Computed values

compound	symmetry	system	method	result
TiCu5	F-43m, no. 216	+1.5% [110] uniaxial strain	PBEsol	density of states within about 0.2 eV of the Fermi level 0.703 states/eV per atom; energy relative to the unstrained cell 1.624 meV/atom; uniaxial stress, positive in tension 2.764 GPa
Hf5Mo2	I4/mmm, no. 139	constrained to the Ti5Mo2 lattice	r²SCAN	mean distance to the nearest neighbour 2.762 Å; mean distance from the Hf site to its first shell of neighbours 2.979 Å
Ga6N2P3As	Cm, no. 8	-	PET-OMat-S (machine-learned potential)	volume 17.9 Å³ per atom
SbGaO2Se	P4mm, no. 99	under biaxial strain of +0.75% in the (001) plane	HSE06	volume 16.5 Å³ per atom